| compound | space group | system | functional | result |
|---|---|---|---|---|
| orthorhombic AcZn2 | Imma, #74 | - | anisotropic Eliashberg theory in r²SCAN | anisotropic Eliashberg Tc (r2SCAN) 6.4 K |
| Sm3VO7 | P21/c | temperature: 300 | r²SCAN | largest eigenvalue of κ_lat (r2SCAN, phonon BTE, T = 300 K) 3.30 W m-1 K-1; direction-averaged phonon thermal conductivity of the isotopically pure crystal at 300 K from the Boltzmann transport equation with r2SCAN 2.69 W m-1 K-1; four-phonon contribution to the total scattering rate of heat-carrying phonons at 300 K (BTE, r2SCAN) 6.5 %; phonon mean-free-path at a normalised accumulated thermal conductivity of 0.5 at 300 K (Peierls–Boltzmann equation, r²SCAN) 29.2 nm; lattice contribution to the thermal conductivity along a at 300 K (Boltzmann transport, r2SCAN functional) 2.11 W m-1 K-1; phonon thermal conductivity along b at 300 K from r²SCAN Boltzmann transport calculations 2.61 W m-1 K-1 |
| trigonal Li4LaTe4 | P-3m1, #164 | - | r²SCAN+D4 | E_form -1.19 eV atom⁻¹ |
| orthorhombic AgV4O10F | Fmm2, #42 | temperature: 300 | Boltzmann equation in PET-MAD, on a structure that the potential relaxed and DFT didn't | fractional contribution of the wave-like channel to κph at T = 300 K from the BTE using a machine-learning potential (MLP) 41.00 %; Γ_4ph/Γ_total of heat-carrying modes (300 K, BTE, ML potential) 21.0 %; thermal-conductivity-weighted median phonon mean free path at 300 K from the BTE with a machine-learning interatomic potential 1.4 nm; a-axis lattice thermal conductivity at 300 K (BTE, machine-learned potential) 2.04 W m-1 K-1; BTE-calculated LTC along the b axis at 300 K using a machine-learning force field (MLFF) 0.62 W m-1 K-1; c-axis lattice thermal conductivity at 300 K from the Boltzmann transport equation with a machine-learned potential 1.37 W m-1 K-1 |
| Ga2Te3 | Imm2 | - | r²SCAN+rVV10 | cell volume per atom 31.3 Å³ per atom |
| Sc4Rh3Ir | I4/mmm | - | r²SCAN | rigidity modulus 65 GPa; E-modulus 171 GPa |
| orthorhombic ReO2 | - | - | LDA | incompressibility 322 GPa |
| RbAuAl2Te4 | C2/c | - | r²SCAN | cell volume per atom 36.6 Å³ per atom |
| cubic NbFeSb | F-43m, #216 | carriers: electrons | PBEsol, with HSE06's band energies | μe (best axis, full e–ph matrix elements) 610 cm²/(V s); weighted electron mobility μ(m*_DOS/me)^(3/2) 360 cm²/(V s); electron momentum relaxation time 120 fs; thermopower magnitude at an electron density of 10¹⁸ cm⁻³ from the same model 400 μV/K; acoustic phonon contribution to electron resistivity (to the nearest 5%) 15 %; m*_DOS (electrons, HSE06 bands) 0.71 m₀ |
| (NS2)(AsF6) | C2/m | (010) surface | r²SCAN+rVV10 | surface formation energy 0.19 J/m² |
| monoclinic ZnPt3O4 | P2/m, #10 | - | r²SCAN | E_form -0.73 eV atom⁻¹ |
| tetragonal Fe3Co4Ni8Ga (111) surface | I4/mmm, #139 | - | r²SCAN | vacuum work function 4.92 eV |